Calculated properties

1. MgZnTe2 (Pmc21), (110) surface, 7.8 Å film: LDA (remark: doubtful: it includes the strain energy of another functional's geometry) E_surf 0.34 J m-2
2. Au3CuSn4 (C2/m), (100) surface, 11.0 Å film: PW91 E_surf 0.94 J m-2
3. K4ZnP2 (R-3m, no. 166), (11-20) surface, thickness t = 14.2 Å: PBE+D3 (remark: doubtful: it includes the strain energy of another functional's geometry) E_surf 0.41 J m-2
4. NaCl-type SrSe, (110) surface, thickness t = 6.6 Å: PET-OMat-S (machine-learned potential) E_surf 0.74 J m-2